Relaxed structures from a DFT study of interstitial H near the interface of amorphous Al2O3 on ZnO(11-20)

They can include metastable forms and reference structures, such as a clean host or a free molecule. Learned potentials proposed many of the starting structures, and made any amorphous part.

A periodic cell (Al50HO139Zn64, net moment 1 μB), relaxed in r2SCAN:
254
Lattice="11.2082 0 0 0 10.4233 0 0 0 24.4161" pbc="T T T"
Zn 7.57 2.714 0.266
O 3.942 7.176 0.513
O 9.679 1.77 0.58
Zn 3.836 5.177 0.636
O 7.568 10.072 0.606
Zn 9.558 10.236 0.613
O 7.548 4.641 0.665
O 3.794 2.106 0.83
Zn 1.871 2.645 0.775
O 1.865 4.653 0.768
Zn 2.011 7.955 0.817
O 1.996 9.857 0.776
Zn 3.744 0.102 0.948
O 9.462 7.321 0.853
Zn 7.628 7.978 0.869
Zn 9.287 5.297 0.984
O 6.729 2.116 2.166
Zn 6.638 5.217 2.246
Zn 1.034 0.012 2.342
Zn 6.722 0.164 2.318
Zn 10.346 2.552 2.266
O 4.726 4.668 2.294
Zn 4.819 7.826 2.28
O 4.875 9.817 2.337
O 10.384 9.803 2.349
O 1.038 2 2.365
Zn 4.883 2.703 2.405
O 10.402 4.55 2.38
O 1.119 7.205 2.431
O 6.669 7.214 2.364
Zn 1.029 5.252 2.504
Zn 10.477 7.85 2.457
O 3.894 1.985 3.935
O 9.456 1.985 3.915
Zn 7.597 2.644 3.859
O 7.565 4.617 3.916
O 3.891 7.223 3.907
O 7.597 9.81 3.9
Zn 3.892 0.001 3.966
Zn 9.462 0.009 3.968
Zn 2.017 2.591 3.974
O 2.015 4.57 4.024
Zn 3.865 5.247 3.974
Zn 9.439 5.19 4.014
O 9.466 7.169 3.992
Zn 7.601 7.825 3.984
Zn 2.031 7.859 4.042
O 2.015 9.828 3.966
O 6.683 1.976 5.497
Zn 10.399 2.582 5.541
Zn 6.684 10.418 5.544
O 1.062 1.967 5.573
Zn 4.817 2.606 5.567
O 4.789 4.586 5.585
O 10.405 4.559 5.603
Zn 1.062 5.194 5.641
Zn 6.662 5.206 5.553
O 1.068 7.172 5.613
O 6.668 7.183 5.59
Zn 4.808 7.811 5.564
Zn 10.406 7.798 5.603
O 4.816 9.787 5.569
O 10.399 9.778 5.577
Zn 1.056 10.414 5.578
Zn 7.609 2.569 7.13
O 9.473 1.936 7.164
O 3.875 1.963 7.173
Zn 2.006 2.589 7.176
O 7.596 4.547 7.166
Zn 3.864 5.193 7.22
Zn 9.469 5.166 7.228
O 9.463 7.144 7.203
O 3.869 7.169 7.181
Zn 2.001 7.793 7.228
Zn 7.601 7.786 7.209
O 1.999 9.769 7.184
O 7.604 9.763 7.163
Zn 3.865 10.404 7.174
Zn 9.47 10.382 7.212
O 1.997 4.563 7.259
O 6.685 1.929 8.768
O 1.079 1.958 8.809
Zn 10.406 2.543 8.771
Zn 4.832 2.592 8.764
Zn 6.65 5.17 8.759
O 6.662 7.146 8.842
Zn 4.799 7.794 8.793
Zn 10.412 7.769 8.792
O 10.396 9.744 8.848
O 4.795 9.77 8.794
Zn 1.045 10.399 8.776
Zn 6.669 10.371 8.78
O 10.403 4.518 8.854
O 4.773 4.57 8.876
Zn 1.059 5.162 8.882
O 1.069 7.14 8.855
Zn 2.067 2.621 10.348
O 9.49 1.848 10.395
O 3.928 1.989 10.405
Zn 7.636 2.521 10.356
O 7.588 4.502 10.361
O 9.464 7.091 10.387
O 3.898 7.16 10.434
Zn 7.605 7.745 10.439
Zn 2.034 7.787 10.415
O 7.603 9.713 10.387
O 1.982 9.754 10.369
Zn 3.839 10.421 10.378
Zn 9.467 5.105 10.476
Zn 3.852 5.182 10.509
Zn 9.479 10.282 10.51
O 1.961 4.597 10.565
Zn 10.51 2.407 11.937
O 1.206 1.867 11.997
Zn 4.833 2.593 12.046
Zn 6.68 5.13 11.965
Zn 10.363 7.662 12.012
Zn 4.817 7.815 12.05
O 4.836 9.805 11.977
Zn 1.058 10.302 12.03
O 6.73 1.891 12.079
O 10.421 4.364 12.104
Zn 6.736 10.268 12.072
O 4.775 4.593 12.24
O 6.667 7.115 12.217
O 1.091 7.248 12.184
O 10.402 9.643 12.208
Zn 1.063 5.18 12.266
O 9.186 6.541 13.185
O 2.502 9.592 13.183
O 7.837 4.228 13.264
O 3.566 6.979 13.349
O 7.956 9.302 13.266
O 9.264 1.617 13.415
O 3.67 1.706 13.37
Al 2.09 2.457 13.466
Al 7.701 2.5 13.456
O 2.45 4.238 13.514
Al 2.132 7.935 13.487
Al 9.567 4.854 13.646
Al 7.789 7.566 13.57
Al 4.043 10.405 13.552
Al 3.881 5.308 13.782
Al 9.535 9.936 13.925
H 6.201 4.995 14.34
O 0.251 5.551 14.332
O 0.622 2.825 14.363
O 5.414 10.075 14.536
O 11.055 0.268 14.605
O 5.427 5.472 14.683
Al 10.388 1.963 14.829
O 6.801 2.022 14.895
O 9.877 8.334 14.851
O 9.553 3.743 15.082
Al 11.107 7.074 15.114
O 1.307 8.141 15.066
Al 1.339 4.291 15.255
O 7.514 7.212 15.307
Al 6.787 0.243 15.369
O 8.559 0.016 15.518
O 2.46 0.292 15.721
O 2.983 5.48 15.677
Al 0.974 9.867 15.685
O 2.43 2.998 16.05
Al 6.356 3.003 16.277
Al 6.211 6.341 16.259
O 5.036 7.749 16.337
Al 8.926 7.718 16.28
O 6.939 4.665 16.357
O 10.161 1.851 16.611
O 10.32 6.647 16.634
Al 3.154 1.458 16.824
O 4.702 2.714 16.78
Al 10.029 3.612 16.782
Al 3.542 4.115 16.82
O 0.407 4.423 16.857
Al 3.557 6.819 16.958
O 6.406 0.082 17.082
Al 9.492 0.184 17.07
O 11.116 9.741 17.207
O 4.671 5.454 17.528
O 7.404 2.65 17.615
O 8.705 8.77 17.647
Al 5.096 9.146 17.599
O 1.833 6.774 17.697
O 4.012 0.092 17.84
O 7.247 6.54 17.928
Al 7.521 4.661 18.024
Al 0.236 5.926 17.96
O 9.306 4.47 18.192
Al 7.132 1.114 18.361
O 3.931 7.934 18.43
O 2.185 1.54 18.453
O 2.992 4.036 18.601
O 8.797 0.656 18.671
Al 7.605 8.043 18.835
Al 11.145 9.042 18.858
Al 1.435 3.013 19.091
Al 4.615 4.636 19.131
O 10.754 7.298 19.124
Al 2.403 7.655 19.133
O 6.205 9.124 19.139
Al 2.903 0.102 19.187
O 6.324 4.208 19.307
O 1.677 9.237 19.271
O 10.966 2.401 19.414
O 0.587 4.749 19.424
Al 10.071 3.949 19.781
O 6.365 1.438 20
Al 9.771 1.255 20.114
O 10.465 9.937 20.214
O 8.724 2.785 20.307
O 2.182 6.69 20.503
O 8.171 7.692 20.461
Al 5.762 10.225 20.486
Al 7.048 3.111 20.564
Al 2.225 4.883 20.743
Al 9.834 6.984 20.654
O 3.965 10.276 20.659
O 1.921 3.079 20.842
O 4.12 4.825 20.793
O 9.583 5.237 20.929
O 6.89 4.387 21.822
O 11.056 7.692 21.776
O 6.695 9.628 21.853
O 1.43 0.183 22.007
O 10.171 1.167 21.972
Al 10.926 9.923 21.977
Al 5.29 5.092 22.115
O 5.479 6.851 22.135
Al 7.126 7.782 22.125
Al 1.716 1.988 22.183
Al 1.606 7.161 22.174
Al 3.178 10.125 22.349
O 1.772 5.328 22.397
Al 8.707 4.961 22.537
O 2.96 8.292 22.541
O 3.362 1.583 22.695
O 8.527 6.816 22.757
O 8.826 3.304 23.078
Al 10.156 2.268 23.366
Al 4.604 7.932 23.425
O 0.715 2.743 23.463
O 4.615 4.183 23.49
O 10.181 9.256 23.462
O 6.163 1.584 23.61
O 10.302 5.352 23.637
Al 10.22 7.41 23.586
O 4.55 9.818 23.579
Al 6.389 10.168 23.62
Al 4.593 2.404 23.673
Al 0.836 5.18 23.841
O 6.414 8.237 23.818
O 0.873 7.055 23.939

A periodic cell (Al50HO139Zn64, charge -1), relaxed in r2SCAN:
254
Lattice="11.2082 0 0 0 10.4233 0 0 0 24.4161" pbc="T T T"
Zn 7.533 2.72 0.263
O 3.932 7.176 0.501
O 9.675 1.756 0.582
O 7.542 4.662 0.628
Zn 3.82 5.179 0.629
O 7.559 10.081 0.573
Zn 9.551 10.223 0.605
O 1.861 4.636 0.75
O 3.785 2.092 0.837
Zn 1.872 2.644 0.809
O 9.463 7.308 0.837
Zn 1.988 7.928 0.791
Zn 7.627 7.976 0.835
O 1.982 9.835 0.758
Zn 3.726 0.087 0.95
Zn 9.295 5.284 0.97
O 6.738 2.108 2.145
Zn 6.645 5.212 2.23
Zn 6.731 0.15 2.302
Zn 10.35 2.526 2.266
O 4.737 4.654 2.27
O 6.679 7.209 2.34
Zn 4.825 7.812 2.266
O 4.883 9.803 2.315
O 10.385 9.78 2.332
Zn 1.038 10.402 2.344
O 1.039 1.967 2.379
Zn 4.89 2.691 2.401
O 10.407 4.526 2.357
O 1.123 7.187 2.423
Zn 10.478 7.827 2.448
Zn 1.032 5.236 2.484
Zn 7.616 2.618 3.845
O 3.912 1.953 3.926
O 9.472 1.953 3.918
O 7.584 4.591 3.887
O 3.909 7.194 3.894
O 7.615 9.782 3.871
Zn 2.032 2.557 3.987
O 2.031 4.537 3.992
Zn 3.881 5.218 3.957
Zn 9.461 5.157 4.006
O 9.484 7.138 3.989
Zn 2.047 7.825 4.036
Zn 7.619 7.796 3.968
O 2.034 9.796 3.958
Zn 3.911 10.393 3.959
Zn 9.482 10.399 3.969
O 6.714 1.932 5.481
Zn 10.431 2.536 5.544
O 4.826 4.539 5.546
Zn 6.698 5.162 5.542
O 4.85 9.741 5.547
Zn 6.717 10.374 5.53
O 1.095 1.921 5.591
Zn 4.846 2.559 5.558
O 10.436 4.515 5.583
Zn 1.095 5.149 5.623
O 1.1 7.128 5.614
O 6.701 7.139 5.58
Zn 4.837 7.765 5.553
Zn 10.435 7.753 5.603
O 10.431 9.733 5.565
Zn 1.09 10.367 5.588
Zn 7.656 2.513 7.107
O 7.646 4.493 7.148
O 7.652 9.705 7.136
O 3.914 1.901 7.163
O 9.521 1.882 7.177
Zn 2.044 2.524 7.206
O 2.044 4.502 7.226
Zn 3.911 5.135 7.182
Zn 9.518 5.113 7.22
O 3.913 7.113 7.178
O 9.508 7.092 7.217
Zn 2.042 7.735 7.233
Zn 7.642 7.728 7.199
O 2.039 9.713 7.192
Zn 3.908 10.344 7.16
Zn 9.519 10.325 7.215
O 6.739 1.871 8.755
Zn 4.876 2.52 8.751
Zn 10.469 2.479 8.779
O 4.853 4.5 8.819
Zn 1.105 5.097 8.839
Zn 6.731 5.099 8.758
Zn 4.856 7.723 8.785
Zn 10.468 7.71 8.802
O 4.858 9.697 8.77
Zn 1.102 10.335 8.797
Zn 6.729 10.312 8.755
O 1.138 1.892 8.857
O 10.447 4.459 8.851
O 1.125 7.077 8.877
O 6.725 7.076 8.858
O 10.452 9.685 8.85
Zn 7.727 2.445 10.312
Zn 3.889 10.339 10.337
O 9.583 1.798 10.44
O 3.971 1.899 10.389
O 7.678 4.432 10.397
Zn 3.884 5.121 10.391
O 9.553 7.045 10.441
O 3.941 7.097 10.441
Zn 2.073 7.73 10.445
Zn 7.694 7.701 10.42
O 2.027 9.694 10.412
O 7.696 9.662 10.355
Zn 2.1 2.494 10.451
O 2.023 4.489 10.493
Zn 9.551 5.063 10.478
Zn 9.581 10.224 10.529
Zn 6.687 5.131 11.88
O 4.913 9.743 11.936
O 6.779 1.833 12.027
Zn 10.63 2.352 11.968
Zn 4.854 2.479 12.028
Zn 6.807 10.197 12.015
O 10.488 4.327 12.14
O 4.841 4.497 12.093
Zn 10.463 7.603 12.066
Zn 4.848 7.749 12.051
Zn 1.177 10.229 12.12
O 1.293 1.787 12.17
Zn 1.183 5.087 12.163
O 10.496 9.584 12.246
O 1.207 7.137 12.268
O 6.699 7.06 12.256
O 9.196 6.468 13.234
O 8.037 9.253 13.21
O 2.642 9.425 13.224
O 3.725 1.625 13.398
O 9.273 1.599 13.425
Al 7.684 2.381 13.433
O 2.43 4.192 13.448
O 7.701 4.186 13.366
O 3.748 6.784 13.44
Al 4.137 10.332 13.503
Al 3.989 5.023 13.603
Al 7.827 7.544 13.576
Al 2.285 7.769 13.59
Al 2.154 2.396 13.746
Al 9.875 4.905 13.73
Al 9.571 9.908 13.917
H 7.47 4.524 14.255
O 0.555 2.895 14.403
O 0.248 5.595 14.412
O 5.476 9.966 14.509
O 11.056 0.271 14.625
O 6.751 1.976 14.849
Al 10.373 1.955 14.838
O 4.899 4.223 14.885
O 9.92 8.325 14.867
O 9.494 3.791 15.084
O 1.373 8.153 15.125
Al 11.167 7.115 15.226
Al 1.31 4.353 15.329
O 7.483 7.291 15.329
Al 6.758 0.235 15.398
O 8.527 10.388 15.515
O 2.389 0.414 15.725
Al 0.97 9.887 15.722
O 2.506 3.007 15.831
O 2.735 5.565 15.756
Al 6.115 3.181 15.995
O 6.884 4.832 16.216
Al 3.77 4.169 16.301
O 4.956 7.722 16.345
Al 8.93 7.769 16.285
Al 6.255 6.501 16.438
O 10.086 1.848 16.593
O 10.279 6.653 16.672
Al 9.972 3.603 16.79
Al 3.136 1.524 16.877
O 0.359 4.384 16.895
O 4.637 2.694 16.977
Al 3.427 6.765 17.001
O 6.318 0.086 17.09
Al 9.426 0.191 17.084
O 11.069 9.75 17.221
O 7.258 2.749 17.371
O 4.585 5.4 17.474
Al 5.007 9.141 17.63
O 1.704 6.845 17.747
O 8.666 8.792 17.67
O 3.903 0.071 17.852
Al 7.421 4.571 17.917
Al 0.166 5.926 18.019
O 7.193 6.564 17.987
O 9.186 4.442 18.157
Al 7.017 1.264 18.254
O 3.861 7.904 18.428
O 2.137 1.626 18.453
O 8.669 0.739 18.624
O 2.779 4.191 18.857
Al 7.56 8.08 18.87
Al 11.084 9.043 18.876
Al 1.315 3.08 19.115
Al 4.507 4.517 19.052
O 10.66 7.321 19.148
O 6.12 9.102 19.146
Al 2.815 0.164 19.213
O 6.259 4.182 19.241
Al 2.342 7.681 19.17
O 1.613 9.27 19.313
O 10.858 2.404 19.372
O 0.379 4.766 19.425
Al 9.954 3.961 19.764
O 6.272 1.484 19.928
Al 9.677 1.273 20.097
O 10.368 9.96 20.203
O 8.626 2.783 20.299
Al 6.96 3.146 20.544
O 2.17 6.661 20.502
O 8.127 7.732 20.488
Al 5.713 10.262 20.456
Al 2.32 4.832 20.69
Al 9.77 6.971 20.682
O 3.908 10.317 20.658
O 4.184 4.756 20.789
O 1.778 3.064 20.874
O 9.459 5.235 20.923
O 6.864 4.403 21.813
O 11.029 7.654 21.773
O 6.646 9.663 21.829
O 1.377 0.188 22.017
O 10.137 1.193 21.967
Al 10.875 9.946 21.967
Al 5.275 5.1 22.121
O 5.448 6.861 22.136
Al 7.093 7.801 22.12
Al 1.647 1.994 22.213
Al 1.592 7.112 22.166
O 1.815 5.288 22.374
Al 3.129 10.131 22.354
Al 8.643 4.956 22.549
O 2.924 8.292 22.528
O 3.299 1.594 22.714
O 8.494 6.822 22.76
O 8.771 3.292 23.084
Al 10.115 2.281 23.373
Al 4.572 7.941 23.411
O 10.162 9.245 23.443
O 0.666 2.797 23.489
O 4.607 4.184 23.498
O 6.124 1.592 23.591
O 10.284 5.33 23.602
Al 10.222 7.386 23.569
O 4.516 9.825 23.564
Al 6.358 10.183 23.601
Al 4.555 2.408 23.671
Al 0.827 5.087 23.784
O 6.389 8.261 23.801
O 0.865 7.001 23.92

A periodic cell (Al50HO139Zn64, charge +1), relaxed in HSE06:
254
Lattice="11.2082 0 0 0 10.4233 0 0 0 24.4161" pbc="T T T"
Zn 7.54 2.715 0.238
O 3.947 7.174 0.492
O 9.682 1.761 0.563
Zn 3.839 5.17 0.599
O 7.559 10.057 0.574
Zn 9.553 10.227 0.58
O 1.867 4.643 0.734
O 7.566 4.625 0.682
O 3.785 2.092 0.817
Zn 1.866 2.638 0.775
O 9.474 7.308 0.812
Zn 1.998 7.926 0.767
Zn 7.629 7.945 0.804
O 2.005 9.825 0.803
Zn 3.748 0.083 0.911
Zn 9.319 5.274 0.922
O 6.721 2.094 2.185
Zn 10.351 2.535 2.25
Zn 6.645 5.207 2.24
Zn 4.83 7.817 2.248
Zn 6.725 0.139 2.288
O 4.733 4.657 2.271
O 6.685 7.21 2.337
O 4.872 9.808 2.324
O 10.384 9.79 2.33
Zn 1.038 10.416 2.345
O 1.044 1.985 2.375
Zn 4.876 2.687 2.379
O 10.407 4.537 2.356
O 1.122 7.193 2.418
Zn 10.478 7.834 2.414
Zn 1.038 5.238 2.457
O 3.904 1.974 3.937
O 9.477 1.972 3.922
Zn 7.613 2.627 3.85
O 7.585 4.602 3.912
Zn 3.876 5.231 3.944
O 3.911 7.211 3.896
O 7.61 9.799 3.889
Zn 2.024 2.577 3.98
O 2.023 4.561 3.996
Zn 9.461 5.175 3.985
O 9.488 7.16 3.98
Zn 2.045 7.841 4.014
Zn 7.619 7.81 3.955
O 2.025 9.813 3.981
Zn 3.903 10.409 3.95
Zn 9.478 10.415 3.952
O 6.709 1.96 5.508
Zn 10.427 2.564 5.543
Zn 6.689 5.189 5.543
Zn 4.835 7.793 5.545
Zn 6.707 10.4 5.533
O 1.093 1.954 5.607
Zn 4.839 2.585 5.559
O 10.43 4.545 5.582
O 4.815 4.569 5.554
Zn 1.088 5.176 5.618
O 1.101 7.16 5.616
O 6.699 7.17 5.583
Zn 10.435 7.782 5.583
O 4.837 9.771 5.558
O 10.422 9.766 5.573
Zn 1.083 10.397 5.596
Zn 7.649 2.547 7.129
O 3.909 1.937 7.178
O 9.52 1.921 7.189
Zn 2.037 2.557 7.225
O 2.032 4.537 7.23
O 7.637 4.529 7.152
Zn 9.509 5.145 7.212
Zn 3.897 5.166 7.186
O 3.909 7.147 7.178
O 9.508 7.128 7.202
Zn 2.039 7.769 7.231
Zn 7.641 7.764 7.198
O 7.639 9.743 7.152
O 2.026 9.751 7.21
Zn 3.897 10.378 7.168
Zn 9.507 10.362 7.215
O 6.735 1.9 8.773
Zn 4.868 2.543 8.778
Zn 10.465 2.509 8.801
O 4.837 4.526 8.814
O 10.452 4.49 8.83
Zn 6.708 5.14 8.76
O 6.718 7.119 8.847
Zn 10.466 7.746 8.79
Zn 4.85 7.756 8.791
O 4.841 9.732 8.778
O 10.441 9.724 8.849
Zn 6.718 10.338 8.781
Zn 1.094 10.369 8.825
O 1.139 1.928 8.885
Zn 1.111 5.122 8.863
O 1.125 7.111 8.873
Zn 7.709 2.494 10.347
O 7.652 4.475 10.349
O 9.57 1.827 10.449
O 3.966 1.92 10.41
Zn 3.917 5.127 10.431
O 3.941 7.109 10.43
O 9.543 7.067 10.393
Zn 7.677 7.699 10.448
O 2.017 9.719 10.428
O 7.672 9.668 10.369
Zn 3.883 10.357 10.368
Zn 2.094 2.515 10.511
O 2.047 4.512 10.497
Zn 9.525 5.08 10.456
Zn 2.08 7.753 10.451
Zn 9.548 10.251 10.534
O 4.893 9.722 11.943
O 6.782 1.821 12.035
Zn 10.6 2.396 12.003
Zn 6.801 5.048 12.026
Zn 10.459 7.608 12.032
Zn 4.855 2.47 12.076
O 10.532 4.373 12.063
O 4.88 4.491 12.115
Zn 4.847 7.723 12.066
Zn 6.782 10.203 12.05
O 1.262 1.8 12.215
Zn 1.173 5.1 12.184
O 6.695 7.034 12.235
O 1.206 7.153 12.234
O 10.478 9.584 12.219
Zn 1.172 10.238 12.164
O 9.196 6.531 13.141
O 8.052 4.107 13.174
O 8.022 9.232 13.202
O 2.636 9.402 13.239
O 3.688 1.61 13.396
Al 7.742 2.421 13.402
O 3.725 6.759 13.418
O 9.323 1.597 13.466
O 2.408 4.186 13.452
Al 4.122 10.324 13.514
Al 9.696 4.897 13.595
Al 3.983 5.006 13.607
Al 7.808 7.529 13.569
Al 2.271 7.745 13.579
Al 2.135 2.404 13.815
Al 9.563 9.825 13.909
O 0.437 2.925 14.42
O 0.184 5.555 14.352
O 5.499 10.009 14.481
O 11.119 0.13 14.58
Al 10.476 1.734 14.828
O 6.798 2.009 14.822
O 4.898 4.224 14.886
O 9.894 8.273 14.868
O 1.358 8.082 15.111
Al 11.135 7.056 15.196
O 9.318 4.198 15.31
Al 1.283 4.378 15.291
O 7.487 7.245 15.314
Al 6.786 0.267 15.373
H 8.371 4.429 15.478
O 8.558 10.384 15.48
O 2.373 0.381 15.72
O 2.485 2.97 15.733
O 2.726 5.542 15.748
Al 1.002 9.789 15.739
Al 6.104 3.181 15.965
O 6.912 4.808 16.226
Al 3.745 4.138 16.279
O 4.966 7.702 16.324
Al 8.923 7.707 16.298
Al 6.256 6.473 16.43
O 10.056 1.854 16.515
O 10.31 6.648 16.689
Al 3.147 1.486 16.855
O 4.61 2.667 16.924
Al 10.045 3.577 16.863
O 0.402 4.375 16.893
Al 3.448 6.744 16.993
O 6.347 0.078 17.061
Al 9.408 0.133 17.076
O 11.076 9.747 17.212
O 7.233 2.738 17.364
O 4.606 5.373 17.444
O 8.669 8.787 17.642
Al 5.031 9.123 17.61
O 1.739 6.847 17.739
O 3.922 0.051 17.822
Al 7.426 4.541 17.931
Al 0.203 5.941 18.021
O 7.222 6.562 17.962
Al 7.028 1.248 18.239
O 9.19 4.419 18.171
O 2.165 1.618 18.431
O 3.899 7.882 18.416
O 8.691 0.744 18.597
O 2.796 4.181 18.83
Al 7.574 8.074 18.857
Al 11.12 9.046 18.872
Al 4.515 4.516 19.041
Al 1.342 3.075 19.096
O 10.687 7.332 19.141
O 6.144 9.105 19.123
Al 2.848 0.159 19.191
O 6.262 4.17 19.242
Al 2.38 7.68 19.158
O 10.867 2.417 19.294
O 1.648 9.269 19.288
O 0.403 4.768 19.417
Al 9.977 3.967 19.76
O 6.305 1.47 19.919
Al 9.708 1.281 20.065
O 10.397 9.974 20.184
O 8.658 2.78 20.297
Al 5.737 10.253 20.44
Al 6.986 3.131 20.53
O 2.18 6.662 20.485
O 8.14 7.727 20.472
O 3.934 10.313 20.634
Al 2.321 4.832 20.672
Al 9.788 6.978 20.664
O 4.185 4.755 20.771
O 1.778 3.059 20.856
O 9.481 5.244 20.904
O 6.88 4.384 21.798
O 11.039 7.657 21.761
O 6.653 9.65 21.818
O 10.179 1.211 21.939
Al 10.895 9.956 21.95
O 1.401 0.176 22.002
Al 5.288 5.085 22.095
O 5.463 6.844 22.128
Al 1.605 7.117 22.141
Al 7.1 7.788 22.101
Al 1.661 1.98 22.191
Al 3.153 10.124 22.322
O 1.826 5.294 22.356
Al 8.664 4.956 22.508
O 2.943 8.288 22.511
O 3.316 1.584 22.691
O 8.499 6.812 22.747
O 8.798 3.308 23.08
Al 10.137 2.287 23.355
Al 4.584 7.931 23.39
O 10.176 9.253 23.423
O 0.692 2.766 23.482
O 4.629 4.17 23.48
Al 10.234 7.393 23.54
O 6.135 1.577 23.607
O 10.308 5.336 23.582
O 4.527 9.817 23.551
Al 6.369 10.166 23.588
Al 4.565 2.395 23.651
Al 0.848 5.118 23.767
O 6.395 8.252 23.782
O 0.879 7.012 23.9
